HgCd5S6 (P3m1, No. 156), neutral Hg(Cd) (site 4 of 5), 36 atoms per supercell by r2SCAN → average outward displacement of the defect's nearest neighbors 0.021 Å, largest host-atom relaxation distance 0.029 Å
CaSO4 (F-43m), neutral O vacancy, 24-atom cell by PBE → average outward displacement of the defect's nearest neighbors -0.320 Å, largest host-atom relaxation distance 0.320 Å
ZnCdTe2 (P3m1, No. 156), neutral V(Cd), 36 atoms per supercell by PBE → average outward displacement of the defect's nearest neighbors -0.266 Å, largest host-atom relaxation distance 0.304 Å
Ti4HfC2N3 (Cm, No. 8), neutral V(Ti) (site 1 of 4), 30 atoms per supercell by PBE → average outward displacement of the defect's nearest neighbors 0.098 Å, largest host-atom relaxation distance 0.123 Å
AlNaTe2 (Amm2, No. 38), neutral Al(Te) (4-fold site), 36 atoms per supercell by PBE+D3(BJ) → average outward displacement of the defect's nearest neighbors -0.031 Å, largest host-atom relaxation distance 0.116 Å
Mo3WS4Se4 (P3m1, No. 156), neutral V(S) (site 1 of 4), 36 atoms per supercell by PBE+D3(BJ) → average outward displacement of the defect's nearest neighbors -0.042 Å, largest host-atom relaxation distance 0.043 Å
antiperovskite Y3TlC (Pm-3m), neutral C vacancy, 40-atom cell by PBEsol → average outward displacement of the defect's nearest neighbors 0.069 Å, largest host-atom relaxation distance 0.069 Å
HfTiO4 (P21212), neutral Hf-on-Ti antisite, 24-atom cell by r2SCAN → average outward displacement of the defect's nearest neighbors 0.075 Å, largest host-atom relaxation distance 0.120 Å